massicot (plumbous oxide), neutral vacant O site, O-rich | r2SCAN+rVV10 | unrelaxed formation energy E$_f$ 3.84 eV | change in net magnetisation 0.0 μB